Compound, System, Theory, Remark, "Energy of the transition state less that on the clean surface, both relative to the gas [eV]"
reaction MoOF4* + H* → MoOF3* + HF* on Mo(110) precovered with 10.7 H per nm², 1.12 nm² of surface per periodic cell, rev-vdW-DF2, "this method missed its lab check on clean surfaces' barriers; the barrier may be too high, as the path starts above the reactants' lowest state; the clean surface's value is doubtful; the barrier may be too low, as DFT didn't follow the whole path", 0.92
reaction Rh(acac)(cod)* → Rh(acac)* + cod* on Rh(111) precovered with 5.7 CO per nm², "1.57 nm² cell, acac: acetylacetonate, cod: 1,5-cyclooctadiene", optB88-vdW//rev-vdW-DF2, "the same calculation in rev-vdW-DF2 missed its lab check on clean surfaces' barriers; the clean surface's value is doubtful; only an estimate, as no saddle converged; it binds differently on the clean surface", 0.44
reaction Ir(C2H4)2(acac)* → Ir(CH3C(O)CC(CH3)O)(C2H4)2* + H* on Ir(111) precovered with 11.2 Al per nm², "1.61 nm² cell, acac: acetylacetonate", optB88-vdW//rev-vdW-DF2, "the same calculation in rev-vdW-DF2 missed its lab check on clean surfaces' barriers; the barrier may be too high, as the path starts above the reactants' lowest state; the surface itself rearranges; the search may have missed a lower arrangement of the layer; the clean surface's value is doubtful; it binds differently on the clean surface", -0.21